With MACE-MPA-0 (machine-learned potential), we obtain for GeSe<sub>2</sub>O<sub>6</sub> (P2<sub>1</sub>/c, no. 14) a volume of 15 Å³ per atom.

Calculations on Sn<sub>2</sub>GePb<sub>7</sub> (Imm2, no. 44) with r2SCAN yield a volume of 39 Å³ per atom.